PET-OMat-S (machine-learned potential) run on MnFeCoSn [F-43m] finished: wavenumber of the lowest-lying optical phonon at the Brillouin zone centre (negative if imaginary) = 199.9 cm-1